formula	symmetry	system	method	remark	result
Mo₃CP₂	R32	B_{C} defect, site fraction 1/4	LDA	doubtful: it includes the strain energy of another functional's geometry	substitution energy E_sub -0.9 eV
SnGeSb₂Te₅	Cm	(010) facet, 12.4 Å thick film	PET-OMAD-S (machine-learned potential)	-	surface energy σ 0.1 J m-2